According to r2SCAN meta-GGA, polar orthorhombic Hf0.5Zr0.5O2 (space group 29) with cation-site Dy at 18.8% and compensating O vacancies on 4.69% of the O sublattice (zero pressure, one Hf13Zr13Dy6O61 SQS) (remark: not checked against measurements; the polar phase is strongly distorted; a more distorted form of the stress-free polar phase is lower) has an a-axis lattice parameter of 5.259 Å, a b-axis lattice parameter of 5.142 Å and a cell parameter c of 5.153 Å.

According to r2SCAN meta-GGA, a vacancy on the Zr sublattice (VZr) in zircon (ZrSiO4) (lowest-energy structure taken separately for each charge) (remark: not checked against measurements) has a minimum principal component of the elastic dipole tensor, charge state -2, Fermi level at the valence band maximum (positive for expansion) of 1.7 eV, a second-largest principal value of the elastic dipole tensor P_ij at q = -2 with the Fermi level at the valence band edge (positive sign for expansion) of 14.0 eV and a highest principal component of the elastic dipole tensor, P_max (charge state -2, Fermi level at the valence band maximum, positive for expansion of the host) of 15.2 eV.

At the r2SCAN+rVV10 level, trisilylamine adsorbed on bare TiN(100) (coverage 0.86 per nm², intact) (remark: at best metastable, as a reacted form is lower in r2SCAN+rVV10) shows a shortest adsorbate–surface N–Ti distance of 2.42 Å, a shortest adsorbate–surface H–Ti distance of 1.98 Å, a shortest adsorbate–surface Si–N distance of 1.75 Å, a largest change in Si-H bond length on adsorption of 0.141 Å and a largest change in Si-N bond length on adsorption of 0.094 Å.

At the scalar-relativistic r2SCAN level, a single gas-phase pair of neutral Cl and Tl atoms (lowest-lying electronic state obtained) shows an ε_HOMO(R = 2.2 Å) of -6.45 eV.

At the HSE06 ΔSCF on r2SCAN geometries level, an In atom (neighbours O at 2.03, 2.04 and 2.09 Å; H at 1.75 Å; nearest metal Zn at 3.21 Å; 1.75 Å from the defect) at interstitial H (charge -1; as H on metal; nearest metals In at 1.7 Å, In at 2.1 Å, Zn at 2.5 Å, In at 3.2 Å and In at 3.4 Å) in amorphous In-Ga-Zn oxide (In:Ga:Zn = 2:1:1) (remark: not checked against measurements; a learned potential made the glass; usually not the lowest form at this charge; includes a lasting rearrangement of the glass; without the cell's charged background, about 0.2 eV higher per unit of positive charge) shows an In 3d BE shift vs. mean In BE of the defect-free film of 0.15 eV.

According to r2SCAN meta-GGA, a vacancy on the O sublattice (VO) in hexagonal lanthanum(III) oxide (O site surrounded by 6 La atoms averaging 2.73 Å away, m_tot(q = 0) = 0 μB, m_tot(q = -1) = 1 μB) (remark: one charge is never the lowest (negative U); one charge would lose its carrier to a band; the host also self-traps holes; such energies were too low in their lab check) has a vertical optical emission energy, defect to valence band, charge -1 before capture of 3.44 eV.

According to harmonic transition-state theory on rev-vdW-DF2, MoO2NCl* → MoO2N* + Cl* on the Mo/N-terminated β-Mo2N(001) surface (remark: this method missed its lab check on barriers) has a log10 of the forward rate constant in s⁻¹ at 200 °C of 11.5, a log10 of the forward rate constant in s⁻¹ at 300 °C of 11.7, a log10 of the forward rate constant in s⁻¹ at 400 °C of 11.9 and a log10 of the reverse rate coefficient in s⁻¹ per surface site at 300 °C, for unit coverages of the reacting species of 9.3.

According to LAK on r2SCAN geometries, an In atom (bonded to 6 O at 2.12 to 2.27 Å) in amorphous oxide with a metal composition of In:Ga:Zn = 3:1:2 (melt-quench model no. 7, without defects) (remark: such values missed their lab check, which had only other elements; a learned potential made the glass; the sign means little, as η is near 1) has a QCC C_Q for In-115 of -120 MHz.

According to HSE06 hybrid DFT, wurtzite-type Al0.67Sc0.33N containing Ge at 6.25% of cation sites and charge-balancing cation vacancies at 2.08% of cation sites (zero pressure, one Al28Sc16Ge3N48 SQS) (remark: the same calculation in r2SCAN+rVV10 missed its lab check) has a squared thickness-mode coupling factor k_t² of 21.6 %.

According to ωB97M-V//ωB97X-D3(BJ), the gas-phase dissociation ZnEtPh⁻ → ZnPh + C2H5⁻ (remark: not checked against measurements; the ion is at best metastable) has a dissociation energy D_0 of 2.86 eV.

At the HSE06 on r2SCAN+rVV10 geometries level, a substrate-free Hf0.5Zr0.5O2 film with a thickness of 6 cation layers, cut parallel to the (001) plane of the polar Pca21 crystal (polar axis: c, cation order: alternating Hf/Zr planes, HCl uptake per face: 2 per 26 Å² cell, face labels: by as-cut polarization) (remark: not checked against measurements) shows a parent bulk phase energy with the monoclinic (P21/c) bulk set to zero of 67.1 meV per cation.

According to DFT (PBEsol), (Al, F) co-doped rutile TiO2 with 1 Al replacing Ti and 1 F replacing O in 8 formula units (energetically preferred among the configurations studied, no residual stress, space group No. 8 (Cm), a ≤ b (ideal rutile host axes), monodomain at 0 K with strain held fixed) (remark: the same calculation in r2SCAN+rVV10 missed its lab check; the cell is polar, so this may be a frozen ferroelectric's response; undoped rutile TiO2 comes out much too soft) has an effective dielectric constant along the c axis over a ±1 MV/cm field range of 144, a field-induced polarisation along c at 1 MV/cm, stiffer sense of 11.82 μC cm⁻², an electrostatic energy density stored under a c-axis field of 1 MV/cm in the stiffer sense of 5.36 J/cm³, an induced dipole moment per unit volume at 1 MV/cm along +c or −c, whichever is dielectrically softer of 13.52 μC cm⁻² and a volumetric energy density stored on charging to 1 MV/cm along c with the softer bias polarity of 6.32 J/cm³.

According to transition-state theory with Eckart tunneling on r2SCAN-D4//ωB97X-D3(BJ), the gas-phase silylation RhCl(CO)2 + Si2Cl6 → Rh(SiCl3)(CO)2 + SiCl4 (remark: not checked against measurements; overstated, as the saddle lies below the reactants) has a log10 k_HPL at 100 °C (k in cm³/molecule/s) of -14.9, a log10 k_HPL at 200 °C (k in cm³/molecule/s) of -15.1, a log10 k_HPL at 300 °C (k in cm³/molecule/s) of -15.2 and a log10 k_HPL at 400 °C (k in cm³/molecule/s) of -15.3.

According to optB88-vdW//rev-vdW-DF2, the reaction Ta((CH3)3CN)(N(CH3)2)3* + H* → Ta((CH3)3CN)(N(CH3)2)2* + HN(CH3)2* on N-terminated ε-TaN(10-11) (remark: this method puts whole depositions too far uphill) has a reaction energy with each species adsorbed separately of -1.03 eV.

At the HSE06 hybrid DFT level, S adatom defect on a suspended 1T-HfS2 monolayer (remark: one charge is never the lowest in HSE06 (negative U); a charge is only barely stable; such values missed their lab check) shows a (−/2−) double acceptor level above the valence band of 1.55 eV, a (−/2−) double acceptor level below the conduction band of 0.63 eV and a Fermi-level position of the -1/-2 charge-state transition, with the vacuum level as zero of -5.51 eV.

At the optB88-vdW//rev-vdW-DF2 level, the elementary step N(CH3)2* + O* → CH3NCH2* + OH* on Cu(111) (remark: the same calculation in rev-vdW-DF2 missed its lab check) shows an activation barrier with respect to the separately adsorbed reactants of 0.80 eV.